compound	symmetry	system	functional	remark	result
Zr-Pd compound Zr3Pd5	P4/mmm	(110) slab, 12.2 Å thick film	r²SCAN	-	mean distance to the nearest neighbour 2.738 Å; distance between the film's outermost nuclei 9.771 Å; shortest distance between two atoms 2.667 Å
Pd3SeSTe4	Cm	-	vdW-DF2	-	density of states within about 0.4 eV of the Fermi level 0.565 states/eV per atom
(001) Zr6N2O surface	Pnnm	14.6 Å thick film	LDA	doubtful: it includes the strain energy of another functional's geometry	surface energy 2.44 J/m²
niobium sulfide NbS2	P-6m2	-	optB88-vdW	-	density of states within about 0.4 eV of the Fermi level 0.733 states/eV per atom
C15 ScAl2	-	Cd_Al center, 1 of 16 replaced	PBEsol	-	density of states within about 0.4 eV of the Fermi level 0.596 states/eV per atom
In2Al4As5Sb	P3m1	Sn_Al center (site 2 of 4), 1 of 16 replaced	r²SCAN	-	lattice constant a 4.186 Å; lattice constant c 20.65 Å; mean distance from the doped site to its 4 nearest neighbours 2.689 Å; change in volume per atom 1.501 %
magnesium titanium tantalum nitride Mg3TiTa3N8	R-3m	neutral Ta_Mg center, calculated in a cell of 30 atoms	vdW-DF2	doubtful: the average over energy may be far from the value at the Fermi level itself, and can even change the other way	density of states within about 0.4 eV of the Fermi level 0.227 states/eV per atom
barium lanthanum silver sulfide BaLaAgS3	P21/m	(010) slab, 6.4 Å thick film	PBEsol	-	electron affinity 2.86 eV
ordered LaPt4CuAl1.5Ga0.5	Pm	-	PET-OMat-S (machine-learned potential)	-	shear modulus (Hill average) 38.81 GPa; Young's modulus (Hill average) 105.8 GPa; highest zone-centre vibration of the computed cell 308.6 cm⁻¹; energy of mixing from LaPt4CuAl2 and LaPt4CuGa2 in the R-3m structure -0.380 meV/atom; Poisson's ratio (Hill average) 0.364; longitudinal speed of sound in a polycrystal 3.821 km/s
CdI2-type SiS2	P-3m1	nanosheet, 1L nanosheet	r2SCAN+D3(BJ)	-	cleavage energy 0.32 J/m²
M-type LuTaO4	-	Hf_Lu center, 1 of 4 replaced	HSE06	-	lattice constant a 6.867 Å; lattice constant b 10.74 Å; lattice constant c 5.031 Å; mean distance from the doped site to its 8 nearest neighbours 2.222 Å; change in volume per atom -1.928 %
Pb2CdO2BrCl	P-1	-	LDA	doubtful: it includes the strain energy of another functional's geometry	formation energy -1.29 eV per atom